Calculated properties

r²SCAN gives hexagonal Y$_{2}$Ni$_{7}$ a saturation magnetization of 0.16 T and a spin polarisation at the Fermi level of -44 %. Experimentally, Y2Ni7 (phase not stated) has a saturation moment per atom of 0.0456 μB.
r2SCAN+U predicts that F9 K1 V3 [Amm2] has a saturation magnetization of 0.43 T and a spin polarisation at the Fermi level of 100 %.
r2SCAN+rVV10 gives Tl2PaBr6 [P21/c] a saturation magnetization of 0.037 T.
r²SCAN predicts that Co3 Pt4 Rh1 [Pmma] has a saturation magnetization of 0.91 T and a spin polarisation at the Fermi level of -41 %.
r2SCAN+U predicts that Ce2 O6 U1 [P$\bar{3}$m1] has a saturation magnetization of 0.19 T and a spin polarisation at the Fermi level of 100 %.
r²SCAN gives La3CoGa3Sn2 [P-62m] a saturation magnetization of 0.037 T and a spin polarisation at the Fermi level of 36 %.
r2SCAN+U+rVV10 predicts that Br1 Cr3 I6 Te1 [P3m1] has a saturation magnetization of 0.30 T.
r²SCAN predicts that Co3 Si1 [P6$_{3}$/mmc] has a saturation magnetization of 1.09 T and a spin polarisation at the Fermi level of -28 %.
r2SCAN+U predicts that Co2 F7 Na2 [C2/m] has a saturation magnetization of 0.085 T.
r2SCAN+U predicts that Mn1 Na2 O6 Os1 [I4/m] has a saturation magnetization of 0.37 T and a spin polarisation at the Fermi level of -68 %.
r²SCAN predicts that Bi1 O6 Ru1 Y1 [P$\bar{3}$1c] has a saturation magnetization of 0.20 T and a spin polarisation at the Fermi level of 83 %.
r2SCAN+U+rVV10 predicts that Cl6 Li1 Rb1 V1 [P312] has a saturation magnetization of 0.047 T.
r2SCAN+rVV10 gives CrZrSe4 [P2/m] a saturation magnetization of 0.20 T and a spin polarisation at the Fermi level of 50 %.
r²SCAN predicts that Cu2 O6 Se2 Tl1 [P$\bar{1}$] has a saturation magnetization of 0.059 T and a spin polarisation at the Fermi level of -100 %.
r2SCAN+U gives CaCrF6 [Fm-3m] a saturation magnetization of 0.17 T.
r2SCAN+U predicts that Cl6 K1 Np1 Rb2 [P2$_{1}$/c] has a saturation magnetization of 0.14 T.